Computed values

According to LDA, V4CuGe3 in I4/mcm has an energy of formation of -0.33 eV per atom.
At the r²SCAN level, Ca3Ni8Pd in R-3m shows an energy of formation of -0.19 eV per atom.
According to r²SCAN, BaTh3Au2Ge4 in R-3m has an energy of formation of -0.85 eV per atom.
According to r2SCAN+rVV10, rock-salt ThC in Fm-3m has an energy of formation of -0.43 eV per atom. Experimentally, ThC (Fm-3m) has a formation enthalpy of -29.6 kcal/mol (single crystal, 298 K).